ZnInGaO4 (space group R3m), Na on Ga's site; r2SCAN meta-GGA; closest sodium–oxygen distance, charge state 0 2.09 Å; off-center displacement of Na (charge state 0) 0.49 Å; closest sodium–oxygen distance, charge state -1 2.10 Å; off-center displacement of Na (charge state -1) 0.04 Å; closest sodium–oxygen distance, charge state -2 2.11 Å; off-center displacement of Na (charge state -2) 0.08 Å
H-transfer step from adsorbed NHNH to the Mo(111) surface, NHNH* → NHN* + H*; r²SCAN+rVV10//rev-vdW-DF2 (remark: the same calculation in rev-vdW-DF2 missed its lab check); activation energy from the adsorbed reactant 0.70 eV; saddle-point energy with respect to the gaseous reactant -2.59 eV